Relaxed structures from a DFT study of As on O's site at the perfect basal screw dislocation in ZnO (P63mc)

They can include metastable forms and reference structures, such as a clean host or a free molecule. Learned potentials proposed many of the starting structures, and made any amorphous part.

The defect in the perfect supercell (AsO287Zn288, charge +3), relaxed in r2SCAN:
576
Lattice="16.8108 -15.6338 0 16.8108 15.6338 0 0 0 12.941" pbc="T T T"
O 18.648 -13.577 0.045
Zn 14.945 -13.001 0.013
O 20.547 -11.064 0.013
O 14.968 -11.036 0.01
Zn 13.095 -10.422 0.003
Zn 18.688 -10.39 0.016
O 18.686 -8.423 0.009
O 24.262 -8.443 0
Zn 14.958 -7.798 0.002
Zn 20.547 -7.779 0.008
O 14.955 -5.824 0
O 20.55 -5.808 0.003
O 26.144 -5.84 0.001
Zn 18.683 -5.179 0.002
Zn 24.279 -5.197 0.003
O 29.921 -3.252 0.003
O 18.679 -3.201 -0.001
O 24.286 -3.218 0.001
Zn 20.545 -2.574 0.002
Zn 26.157 -2.614 0.001
O 9.297 -0.655 0.004
O 20.542 -0.59 0
O 26.16 -0.634 0.002
O 31.764 -0.633 0.019
Zn 24.295 -0.002 0.002
Zn 29.875 -0.009 0.007
O 7.438 1.977 0.009
O 13.038 1.961 -0.001
O 24.304 1.987 0.001
O 29.909 1.963 0.009
Zn 3.736 2.609 0.012
Zn 26.189 2.569 0.001
O 9.31 4.575 0
Zn 9.317 7.817 0
Zn 14.954 13.027 0.002
O 19.037 13.008 0.018
Zn 1.458 0.205 0.16
As 3.577 -1.307 0.276
O 4.478 -2.628 1.312
O 15.876 -13.636 1.638
O 12.176 -11.063 1.623
O 17.752 -10.992 1.644
Zn 15.874 -10.383 1.631
Zn 21.468 -10.391 1.628
O 10.3 -8.463 1.615
O 15.887 -8.417 1.622
O 21.471 -8.423 1.623
Zn 12.172 -7.825 1.618
Zn 17.753 -7.783 1.622
Zn 23.339 -7.798 1.619
O 6.601 -5.916 1.581
O 12.153 -5.848 1.613
O 17.753 -5.81 1.619
O 23.346 -5.823 1.618
Zn 10.296 -5.231 1.607
Zn 15.886 -5.192 1.617
Zn 21.483 -5.181 1.62
Zn 27.078 -5.219 1.616
O 10.245 -3.253 1.601
O 15.874 -3.214 1.613
O 21.482 -3.203 1.615
O 27.097 -3.241 1.617
Zn 12.125 -2.62 1.61
Zn 17.741 -2.58 1.615
Zn 23.351 -2.589 1.619
Zn 28.961 -2.627 1.618
Zn 6.558 -2.511 1.556
O 12.111 -0.643 1.613
O 17.738 -0.595 1.609
O 23.347 -0.605 1.616
O 28.966 -0.649 1.626
O 6.479 -0.547 1.63
Zn 10.255 -0.012 1.61
Zn 15.862 -0.001 1.614
Zn 21.483 0.029 1.611
Zn 27.094 -0.023 1.622
O 10.234 1.961 1.618
O 15.859 1.986 1.614
O 21.483 2.027 1.6
O 27.114 1.955 1.621
Zn 12.106 2.59 1.615
Zn 17.719 2.605 1.611
Zn 23.367 2.598 1.617
Zn 28.974 2.595 1.627
Zn 6.558 2.662 1.624
O 6.524 4.613 1.625
O 12.105 4.567 1.616
O 17.717 4.612 1.602
O 23.362 4.604 1.614
Zn 10.241 5.208 1.618
Zn 15.813 5.163 1.616
Zn 21.514 5.201 1.637
Zn 27.122 5.19 1.619
O 10.246 7.183 1.618
O 15.815 7.153 1.613
O 21.509 7.313 1.612
Zn 23.511 7.69 1.606
Zn 12.109 7.801 1.616
O 17.73 9.728 1.642
Zn 21.532 9.667 1.64
O 12.14 9.779 1.611
Zn 15.849 10.4 1.616
O 15.93 12.378 1.605
Zn 17.713 -12.935 1.695
Zn 32.535 0.041 1.695
O 4.652 2.06 1.677
Zn 17.654 7.697 1.708
Zn 17.723 13.091 1.678
O 0.794 -0.591 1.765
Zn 4.745 0.206 2.046
Zn 13.096 -10.424 3.243
O 13.099 -8.449 3.234
O 18.681 -8.399 3.247
O 24.264 -8.427 3.241
Zn 9.393 -7.834 3.24
Zn 14.961 -7.8 3.244
Zn 20.551 -7.782 3.245
O 9.339 -5.852 3.219
O 14.953 -5.825 3.235
O 20.552 -5.808 3.238
O 26.148 -5.837 3.235
Zn 7.492 -5.214 3.216
Zn 13.087 -5.214 3.23
Zn 18.686 -5.182 3.236
Zn 24.28 -5.201 3.235
O 29.9 -3.261 3.234
O 7.394 -3.233 3.158
O 13.061 -3.238 3.224
O 18.68 -3.203 3.23
O 24.288 -3.222 3.232
Zn 9.315 -2.63 3.212
Zn 14.931 -2.605 3.229
Zn 20.548 -2.581 3.233
Zn 26.159 -2.617 3.238
O 9.314 -0.655 3.228
O 14.923 -0.625 3.227
O 20.545 -0.595 3.224
O 26.16 -0.637 3.24
Zn 13.053 -0.016 3.228
Zn 18.674 0.014 3.23
Zn 24.294 -0.008 3.234
O 7.443 1.989 3.248
O 13.04 1.963 3.231
O 18.673 2.008 3.225
O 24.301 1.978 3.226
O 29.902 1.96 3.246
Zn 9.326 2.613 3.239
Zn 14.907 2.58 3.236
Zn 20.547 2.6 3.232
Zn 26.181 2.574 3.238
O 9.312 4.581 3.238
O 14.904 4.563 3.238
O 20.55 4.609 3.221
O 26.189 4.556 3.233
Zn 7.455 5.239 3.248
Zn 13.032 5.188 3.236
O 13.038 7.169 3.236
Zn 9.322 7.821 3.238
Zn 14.89 7.79 3.245
O 20.513 9.724 3.227
O 14.938 9.772 3.226
Zn 13.056 10.397 3.236
Zn 18.661 10.403 3.241
O 18.697 12.38 3.209
Zn 14.944 12.997 3.241
O 18.673 -13.621 3.269
Zn 14.941 -13.01 3.272
O 14.967 -11.044 3.251
O 20.54 -10.99 3.263
Zn 18.671 -10.36 3.27
Zn 3.697 -2.542 3.268
O 31.712 -0.666 3.299
Zn 7.497 0.03 3.273
Zn 29.847 -0.013 3.266
Zn 1.821 0.06 3.328
Zn 3.703 2.702 3.317
Zn 18.652 5.131 3.251
Zn 24.331 5.155 3.253
O 18.651 7.128 3.259
O 24.333 7.143 3.253
Zn 20.494 7.692 3.323
O 3.691 -0.592 3.427
O 10.31 -8.467 4.846
O 6.539 -5.864 4.811
O 12.149 -5.85 4.845
Zn 10.29 -5.232 4.839
O 4.664 -3.263 4.78
O 10.245 -3.254 4.821
O 15.872 -3.218 4.845
O 21.482 -3.209 4.85
Zn 6.539 -2.61 4.83
Zn 12.125 -2.622 4.84
Zn 17.741 -2.595 4.848
O 12.12 -0.645 4.846
O 17.736 -0.612 4.841
O 23.354 -0.622 4.85
Zn 10.263 -0.017 4.848
Zn 15.86 -0.015 4.847
Zn 21.486 -0.006 4.848
O 15.849 1.967 4.85
O 21.486 1.983 4.839
O 15.85 7.165 4.848
Zn 23.382 7.785 4.848
O 17.734 9.764 4.834
Zn 21.495 10.393 4.821
O 15.889 -13.674 4.87
Zn 17.736 -13.003 4.907
O 12.174 -11.069 4.859
O 17.757 -11.039 4.877
Zn 15.889 -10.403 4.87
Zn 21.479 -10.378 4.889
O 15.894 -8.433 4.857
O 21.474 -8.413 4.868
Zn 12.176 -7.828 4.855
Zn 17.753 -7.78 4.869
Zn 23.343 -7.792 4.862
O 17.755 -5.808 4.856
O 23.349 -5.819 4.856
Zn 15.887 -5.195 4.851
Zn 21.482 -5.188 4.857
Zn 27.075 -5.222 4.856
O 27.094 -3.246 4.855
Zn 23.355 -2.604 4.854
Zn 28.961 -2.633 4.86
O 0.919 -0.659 4.91
O 28.95 -0.658 4.881
O 6.525 -0.637 4.856
Zn 27.085 -0.023 4.865
Zn 32.67 -0.012 4.891
O 4.662 2 4.891
O 10.239 1.956 4.852
O 27.108 1.955 4.856
Zn 6.535 2.638 4.876
Zn 12.11 2.588 4.852
Zn 17.716 2.57 4.856
Zn 23.367 2.567 4.854
Zn 28.971 2.589 4.869
O 6.525 4.6 4.864
O 12.105 4.564 4.853
O 17.71 4.556 4.854
O 23.368 4.552 4.85
Zn 21.507 5.149 4.865
Zn 10.242 5.206 4.859
Zn 15.839 5.179 4.853
Zn 27.121 5.187 4.853
O 21.518 7.14 4.854
O 10.245 7.181 4.857
Zn 12.108 7.797 4.857
Zn 17.703 7.783 4.874
O 12.135 9.775 4.854
Zn 15.855 10.389 4.853
O 15.89 12.367 4.852
Zn 17.739 13.006 4.87
Zn 4.689 0.045 5.014
Zn 7.49 -5.25 6.439
O 7.464 -3.271 6.424
Zn 3.743 -2.64 6.44
O 24.319 7.156 6.446
O 20.537 9.748 6.404
O 18.686 -13.677 6.499
Zn 14.958 -13.036 6.494
O 14.973 -11.064 6.484
O 20.547 -11.042 6.496
Zn 13.106 -10.435 6.475
Zn 18.684 -10.392 6.493
O 13.108 -8.46 6.465
O 18.684 -8.424 6.481
O 24.263 -8.439 6.481
Zn 9.378 -7.849 6.461
Zn 14.967 -7.808 6.477
Zn 20.548 -7.787 6.489
O 9.348 -5.867 6.452
O 14.959 -5.833 6.468
O 20.552 -5.813 6.478
O 26.147 -5.843 6.475
Zn 13.094 -5.218 6.458
Zn 18.685 -5.186 6.476
Zn 24.28 -5.206 6.478
O 29.903 -3.26 6.477
O 13.065 -3.242 6.453
O 18.675 -3.208 6.47
O 24.289 -3.229 6.474
Zn 9.341 -2.63 6.454
Zn 14.934 -2.611 6.464
Zn 20.547 -2.598 6.471
Zn 26.163 -2.625 6.478
O 3.716 -0.674 6.531
O 9.329 -0.655 6.465
O 31.763 -0.661 6.506
O 14.926 -0.633 6.465
O 20.546 -0.616 6.465
O 26.16 -0.648 6.481
Zn 1.855 -0.013 6.52
Zn 7.48 -0.011 6.482
Zn 13.06 -0.016 6.462
Zn 18.671 -0.018 6.467
Zn 24.295 -0.025 6.472
Zn 29.892 -0.024 6.487
O 7.449 1.958 6.481
O 13.041 1.962 6.468
O 18.669 1.965 6.464
O 24.306 1.956 6.464
O 29.912 1.951 6.479
Zn 3.729 2.63 6.524
Zn 9.321 2.598 6.474
Zn 14.908 2.583 6.466
Zn 20.538 2.563 6.462
Zn 26.175 2.576 6.473
O 9.312 4.57 6.474
O 14.906 4.565 6.466
O 20.531 4.55 6.452
O 26.181 4.557 6.465
Zn 7.455 5.224 6.489
Zn 13.036 5.186 6.471
Zn 18.664 5.166 6.461
Zn 24.319 5.174 6.461
O 13.046 7.167 6.471
O 18.683 7.155 6.454
Zn 9.319 7.815 6.476
Zn 14.905 7.783 6.469
Zn 20.549 7.766 6.453
O 14.934 9.764 6.467
Zn 13.06 10.397 6.472
Zn 18.67 10.382 6.452
O 18.691 12.361 6.468
Zn 14.952 12.999 6.482
O 4.684 -3.298 8.033
Zn 21.504 5.139 8.05
O 21.517 7.124 8.033
Zn 17.716 7.776 8.048
Zn 21.497 10.366 7.994
O 15.9 -13.677 8.108
Zn 17.755 -13.018 8.111
O 12.18 -11.076 8.091
O 17.765 -11.052 8.107
Zn 15.898 -10.413 8.098
Zn 21.474 -10.412 8.119
O 10.317 -8.478 8.065
O 15.897 -8.441 8.092
O 21.471 -8.441 8.104
Zn 12.18 -7.833 8.081
Zn 17.758 -7.793 8.101
Zn 23.337 -7.806 8.1
O 6.546 -5.888 8.061
O 12.169 -5.857 8.076
O 17.755 -5.819 8.094
O 23.346 -5.83 8.096
Zn 10.311 -5.238 8.056
Zn 15.887 -5.2 8.087
Zn 21.483 -5.188 8.096
Zn 27.078 -5.225 8.094
O 10.275 -3.262 8.061
O 15.869 -3.223 8.085
O 21.48 -3.211 8.094
O 27.103 -3.248 8.097
Zn 6.554 -2.649 8.056
Zn 12.145 -2.62 8.076
Zn 17.738 -2.598 8.09
Zn 23.354 -2.607 8.091
Zn 28.97 -2.633 8.1
O 0.942 -0.665 8.144
O 6.535 -0.674 8.085
O 28.969 -0.657 8.104
O 12.131 -0.645 8.082
O 17.733 -0.616 8.089
O 23.353 -0.627 8.091
Zn 4.684 -0.017 8.108
Zn 10.273 -0.016 8.079
Zn 15.857 -0.017 8.084
Zn 21.485 -0.015 8.085
Zn 27.101 -0.027 8.092
Zn 32.694 -0.015 8.109
O 4.663 1.949 8.125
O 10.239 1.957 8.093
O 15.848 1.964 8.082
O 21.489 1.971 8.079
O 27.114 1.951 8.086
Zn 6.53 2.604 8.099
Zn 12.11 2.586 8.088
Zn 17.715 2.568 8.073
Zn 23.366 2.561 8.078
Zn 28.978 2.582 8.096
O 23.369 4.545 8.068
O 6.523 4.571 8.099
O 12.105 4.563 8.087
O 17.71 4.553 8.065
Zn 10.24 5.198 8.095
Zn 15.842 5.18 8.079
Zn 27.126 5.177 8.078
O 10.245 7.174 8.093
O 15.856 7.166 8.085
Zn 12.107 7.796 8.085
Zn 23.383 7.76 8.058
O 12.138 9.775 8.092
O 17.734 9.757 8.062
Zn 15.861 10.391 8.077
O 15.903 12.369 8.102
Zn 17.761 12.998 8.09
Zn 7.553 -5.262 9.637
O 24.34 7.125 9.649
Zn 20.529 7.684 9.607
O 20.503 9.667 9.572
O 18.69 -13.657 9.735
Zn 14.956 -13.022 9.712
O 14.973 -11.054 9.716
O 20.555 -11.084 9.736
Zn 13.104 -10.431 9.706
Zn 18.699 -10.403 9.716
O 13.104 -8.457 9.7
O 24.26 -8.455 9.717
O 18.689 -8.435 9.714
Zn 9.397 -7.862 9.68
Zn 14.965 -7.806 9.706
Zn 20.548 -7.787 9.717
O 9.394 -5.883 9.679
O 14.958 -5.832 9.705
O 20.55 -5.815 9.713
O 26.144 -5.846 9.71
Zn 13.092 -5.219 9.696
Zn 18.684 -5.184 9.712
Zn 24.28 -5.202 9.711
O 7.496 -3.292 9.661
O 29.924 -3.255 9.722
O 13.065 -3.241 9.699
O 18.677 -3.206 9.709
O 24.289 -3.225 9.713
Zn 3.767 -2.685 9.66
Zn 9.362 -2.631 9.681
Zn 14.935 -2.608 9.705
Zn 20.545 -2.583 9.71
Zn 26.161 -2.62 9.71
O 3.723 -0.714 9.684
O 9.344 -0.659 9.697
O 31.774 -0.662 9.73
O 14.925 -0.628 9.707
O 20.543 -0.598 9.711
O 26.164 -0.642 9.71
Zn 1.886 0.02 9.723
Zn 7.495 -0.024 9.682
Zn 13.054 -0.019 9.706
Zn 18.668 0.004 9.704
Zn 24.297 -0.019 9.704
Zn 29.895 -0.023 9.713
O 7.438 1.943 9.721
O 13.041 1.959 9.706
O 18.664 1.994 9.703
O 24.306 1.965 9.7
O 29.916 1.952 9.714
Zn 9.311 2.591 9.711
Zn 14.907 2.576 9.696
Zn 20.542 2.569 9.688
Zn 26.183 2.568 9.703
O 26.195 4.548 9.699
O 9.308 4.564 9.711
O 14.906 4.559 9.691
O 20.544 4.565 9.677
Zn 18.661 5.124 9.668
Zn 24.333 5.144 9.668
Zn 7.446 5.205 9.722
Zn 13.036 5.188 9.701
O 18.667 7.114 9.655
O 13.043 7.169 9.703
Zn 9.314 7.81 9.709
Zn 14.894 7.797 9.685
O 14.946 9.779 9.709
Zn 13.065 10.4 9.705
Zn 18.671 10.384 9.659
O 18.699 12.359 9.741
Zn 14.973 12.997 9.722
Zn 3.755 2.583 9.757
Zn 21.66 10.118 11.005
O 4.766 -3.529 11.149
O 21.532 7.168 11.244
Zn 17.654 7.688 11.192
O 15.891 -13.646 11.344
Zn 17.738 -12.972 11.313
O 12.181 -11.07 11.325
O 17.76 -11.02 11.337
Zn 15.888 -10.396 11.331
Zn 21.472 -10.397 11.342
O 10.311 -8.476 11.306
O 15.892 -8.427 11.328
O 21.472 -8.434 11.335
Zn 12.178 -7.828 11.315
Zn 17.758 -7.793 11.33
Zn 23.337 -7.796 11.328
O 6.667 -5.963 11.285
O 12.164 -5.852 11.317
O 17.755 -5.819 11.327
O 23.345 -5.824 11.327
Zn 10.305 -5.238 11.304
Zn 15.888 -5.196 11.323
Zn 21.482 -5.18 11.329
Zn 27.078 -5.222 11.325
O 10.257 -3.26 11.315
O 15.874 -3.218 11.322
O 21.481 -3.203 11.327
O 27.1 -3.244 11.329
Zn 6.558 -2.682 11.27
Zn 12.134 -2.623 11.317
Zn 17.74 -2.582 11.326
Zn 23.351 -2.59 11.326
Zn 28.964 -2.628 11.329
O 6.58 -0.708 11.305
O 28.971 -0.652 11.332
O 12.116 -0.646 11.324
O 17.736 -0.599 11.328
O 23.348 -0.605 11.326
Zn 4.718 -0.164 11.26
Zn 10.255 -0.021 11.327
Zn 15.861 -0.003 11.321
Zn 21.482 0.022 11.327
Zn 27.099 -0.025 11.325
Zn 32.641 0.029 11.327
O 10.237 1.953 11.328
O 15.858 1.984 11.319
O 21.48 2.019 11.33
O 27.115 1.953 11.322
Zn 6.494 2.576 11.328
Zn 12.107 2.587 11.321
Zn 17.719 2.601 11.316
Zn 23.373 2.569 11.313
Zn 28.978 2.588 11.326
O 6.506 4.545 11.332
O 12.107 4.565 11.32
O 17.719 4.607 11.319
O 23.38 4.564 11.303
Zn 21.523 5.135 11.26
Zn 10.243 5.203 11.323
Zn 15.815 5.158 11.313
Zn 27.126 5.178 11.314
O 15.816 7.147 11.313
O 10.247 7.178 11.325
Zn 23.456 7.689 11.28
Zn 12.109 7.8 11.319
O 17.729 9.716 11.255
O 12.141 9.779 11.325
Zn 15.866 10.42 11.313
Zn 17.783 13.121 11.281
O 0.951 -0.549 11.39
O 4.638 1.813 11.382
O 15.978 12.402 11.36
Zn 20.632 11.787 12.789
O 13.095 -8.448 12.939
Zn 9.409 -7.847 12.922
O 9.368 -5.868 12.926
Zn 7.522 -5.245 12.908
Zn 13.089 -5.214 12.937
O 7.428 -3.271 12.935
O 13.064 -3.237 12.937
Zn 9.331 -2.628 12.921
Zn 14.934 -2.602 12.938
O 14.924 -0.621 12.938
Zn 7.458 0.021 12.922
Zn 13.053 -0.018 12.938
Zn 18.677 0.032 12.938
O 18.682 2.03 12.935
Zn 9.319 2.606 12.938
Zn 14.903 2.576 12.937
Zn 20.543 2.656 12.936
O 26.201 4.55 12.939
O 14.9 4.559 12.935
O 20.541 4.705 12.933
Zn 24.34 5.128 12.923
Zn 7.45 5.221 12.933
Zn 13.03 5.191 12.938
Zn 18.629 5.202 12.93
O 24.348 7.116 12.913
O 13.043 7.172 12.939
O 18.653 7.315 12.924
Zn 20.583 7.488 12.856
Zn 14.895 7.796 12.931
Zn 18.611 9.673 12.918
O 14.957 9.779 12.928
O 20.572 9.843 12.873
Zn 13.069 10.402 12.938
